{"formula": "monoclinic La3ScGe3", "sg": "Cc, monoclinic", "xc": "r2SCAN", "ΔHf [eV/atom]": -0.91}
{"formula": "trigonal Sr2AgHgSnBi(01-12) surface", "sg": "P3m1, trigonal", "xc": "r2SCAN+rVV10", "specific surface energy [J/m^2]": 0.76}
{"formula": "monoclinic Nb3In6Si", "sg": "C2/m, monoclinic", "xc": "r2SCAN", "V/N [Å³ per atom]": 23.0}
{"formula": "Th3P2N2", "sg": "R-3m", "xc": "AFQMC on the volume (with the RPA's size correction)", "AFQMC bulk modulus [GPa]": 126, "V_AFQMC [Å³ per atom]": 21.80, "AFQMC volume correction [%]": -1.2}
{"formula": "orthorhombic Ta2Te5", "sg": "Pnma, orthorhombic", "xc": "r2SCAN+rVV10", "crystal density [g/cm^3]": 8.56, "E_hull (compound itself excluded from the hull) [meV per atom]": 17, "atomization energy per atom [eV/atom]": 4.54, "total density of states (TDOS) at EF [per eV per atom]": 0.21}
{"formula": "tetragonal ordered KIn0.5Ga0.5O2", "sg": "I-4, tetragonal", "xc": "r2SCAN", "V/N [Å³ per atom]": 16.4}
{"formula": "LiBe4N3", "sg": "Cmcm", "xc": "r2SCAN", "shear elastic modulus [GPa]": 87, "elastic modulus (E) [GPa]": 220}
{"formula": "monoclinic Cr2MnGe", "sg": "P2_1/m, monoclinic", "xc": "r2SCAN", "V/N [Å³ per atom]": 14.6}
{"formula": "monoclinic BiGeS4", "sg": "P2/c, monoclinic", "xc": "r2SCAN+rVV10", "net magnetization [μB/atom]": 0.00}
{"formula": "CuFe2HfC2O4F12", "sg": "C2/c", "xc": "r2SCAN+rVV10", "remark": "the magnetic order is undecided", "highest magnetic moment on any atom [μ_B]": 3.99, "magnetic polarization J [T]": 0.16, "E(lowest non-FM order) − E(FM) [meV per magnetic atom]": -73}
{"formula": "triclinic Co2Al2Si3", "sg": "P-1, triclinic", "xc": "r2SCAN", "crystal density [g/cm^3]": 4.26, "atomization energy per atom [eV/atom]": 4.69, "total density of states (TDOS) at EF [per eV per atom]": 0.106}
{"formula": "trigonal V3Mn2Fe", "sg": "P-3m1, trigonal", "xc": "PBEsol", "crystal density [g/cm^3]": 7.76, "E_hull (compound itself excluded from the hull) [meV per atom]": 6, "total density of states (TDOS) at EF [per eV per atom]": 0.77}
{"formula": "hexagonal LiBaAs", "sg": "P-6m2, hexagonal", "xc": "G0W0 with spin-orbit coupling", "calculated band gap [eV]": 1.41}
{"formula": "triclinic Na3MgTaO5", "sg": "P-1, triclinic", "xc": "r2SCAN+rVV10", "B0 [GPa]": 106}
{"formula": "cubic PaNi", "sg": "I2_13, cubic", "xc": "r2SCAN", "ΔHf [eV/atom]": -0.36}
{"formula": "orthorhombic Mn2SiO6", "sg": "Pbcn, orthorhombic", "xc": "r2SCAN+U", "ΔHf [eV/atom]": -2.18}